First-principles data

Ni substituting for C in 3C-CSi (F-43m) (q = +2, off-site relaxation to a geometry resembling Ni_i + neighboring vacancy) was studied in HSE06 (partly with r2SCAN force constants) + T-matrix (remark: not checked against measurements; the defect's scattering is probably a little low; a weak resonance can come from the cell's size; from a small supercell, whose images affect the defect strongly), where its resonant frequency of phonon–defect scattering equals 3.8 THz. Within PBEsol (partly with r2SCAN force constants) + T-matrix, Zn in an interstitial position in diamond-cubic Ge (Fd-3m) (uncharged) (remark: not checked against measurements; from a small supercell, whose images affect the defect strongly; the host's gap nearly or wholly closes in this functional; sensitive to a small gap between the defect's levels) is found to have a resonant frequency of phonon–defect scattering of 3.6 THz. Mg on C's site in C (Fd-3m) (charge -2) was studied in HSE06 (partly with r2SCAN force constants) + T-matrix (remark: not checked against measurements; from a small supercell, whose images affect the defect strongly), where its resonant frequency of phonon–defect scattering equals 9.4 THz. Interstitial As in BN (F-43m) (charge -1) was studied in PBEsol (partly with r2SCAN force constants) + T-matrix (remark: not checked against measurements; the defect's scattering is probably a little low; a weak resonance can come from the cell's size; from a small supercell, whose images affect the defect strongly), where its resonant frequency of phonon–defect scattering equals 7.7 THz. Ag substituting for Ga in ZB AsGa (in the q = -2 charge state) was studied in PBEsol (partly with r2SCAN force constants) + T-matrix (remark: not checked against measurements; the defect's scattering is probably a little low; a weak resonance can come from the cell's size), where its resonant frequency of phonon–defect scattering equals 1.4 THz. Within HSE06 (partly with r2SCAN force constants) + T-matrix, interstitial Cl in diamond cubic Si (Fd-3m) (charge +1) (remark: not checked against measurements; from a small supercell, whose images affect the defect strongly; rough, as an atom is too loosely held to be harmonic) is found to have a resonant frequency of phonon–defect scattering of 1.4 THz. Within HSE06 (partly with r2SCAN force constants) + T-matrix, Ni in an interstitial position in wurtzite AlN (P63mc) (uncharged) (remark: not checked against measurements) is found to have a resonant frequency of phonon–defect scattering of 4.5 THz. Within HSE06 (partly with r2SCAN force constants) + T-matrix, a vacant N lattice site in β-N4Si3 (P63/m) (N 2c site on the threefold axis, +1 charge state) (remark: not checked against measurements; the defect's scattering is probably a little low; a weak resonance can come from the cell's size; this method makes the pure crystal's conductivity far too high; a lower structure may have been missed; this charge state may not be the stable one) is found to have a resonant frequency of phonon–defect scattering of 4.4 THz. Within HSE06 (partly with r2SCAN force constants) + T-matrix, Sn substituting for As in zinc-blende AlAs (in the q = -1 charge state) (remark: not checked against measurements; the defect's scattering is probably a little low; a weak resonance can come from the cell's size) is found to have a resonant frequency of phonon–defect scattering of 2.2 THz. Within PBEsol (partly with r2SCAN force constants) + T-matrix, As substituting for P in zinc-blende BP (uncharged) (remark: not checked against measurements) is found to have a resonant frequency of phonon–defect scattering of 5.5 THz. Within r2SCAN + T-matrix, Cu substituting for Al in sapphire (Al2O3) (charge state -2, Cu relaxed off-center) (remark: not checked against measurements; the defect's scattering is probably a little low; a weak resonance can come from the cell's size) is found to have a resonant frequency of phonon–defect scattering of 2.7 THz. Ta substituting for In in rhombohedral zinc indium gallium oxide (ZnInGaO4) (R3m) (modeled as ordered, charge state q = +2) was studied in HSE06 (partly with r2SCAN force constants) + T-matrix (remark: not checked against measurements; the defect's scattering is probably a little low; a weak resonance can come from the cell's size; the real, disordered material conducts heat much less well), where its resonant frequency of phonon–defect scattering equals 1.9 THz. Within r2SCAN + T-matrix, Cr substituting for Be in wurtzite BeO (q = -1, spin state 2S = 5) (remark: not checked against measurements; the defect's scattering is probably a little low; a weak resonance can come from the cell's size; leaves out scattering by the defect's spin or reorientation) is found to have a resonant frequency of phonon–defect scattering of 3.8 THz. Zn on Mg's site in MgO (Fm-3m) (neutral) was studied in PBEsol (partly with r2SCAN force constants) + T-matrix (remark: not checked against measurements), where its resonant frequency of phonon–defect scattering equals 4.8 THz. Br substituting for N in wurtzite GaN (in the q = +2 charge state) was studied in PBEsol (partly with r2SCAN force constants) + T-matrix (remark: not checked against measurements; the defect's scattering is probably a little low; a weak resonance can come from the cell's size), where its resonant frequency of phonon–defect scattering equals 2.7 THz. Within PBEsol (partly with r2SCAN force constants) + T-matrix, Ni substituting for Si in zinc-blende Ge0.5Si0.5 (ordered host, defect in charge state 0) (remark: not checked against measurements; rough, as its electronic state depends on the k-points; the real, disordered material conducts heat much less well; the force constants are rough; sensitive to a small gap between the defect's levels) is found to have a resonant frequency of phonon–defect scattering of 1.0 THz. Within HSE06 (partly with r2SCAN force constants) + T-matrix, F in an interstitial position in zinc-blende GaP (F-43m) (in the q = -1 charge state) (remark: not checked against measurements; the defect's scattering is probably a little low; a weak resonance can come from the cell's size) is found to have a resonant frequency of phonon–defect scattering of 2.3 THz.